Computed values

r²SCAN+rVV10 gives the etch step (*O)2SiF2 + HF(g) → (*O)SiF3 + *OH (HF breaking the Si-O back bond, with a neighbouring group of the surface as the proton's relay; once the site has reacted with 1 HF) on (101) α-cristobalite SiO2 bearing 4.9 NH2 groups per nm² (periodic slab with a lateral area of 1.63 nm²) (remark: the surface is metastable, as it has a lower form) a highest occupied level of the slab relative to the vacuum level before reaction of -6.10 eV, a lowest unoccupied level of the slab relative to the vacuum level before reaction of -0.73 eV and a dipole change Δμ per cell along the outward surface normal (adsorbed-product state minus starting surface) of 0.19 e Å.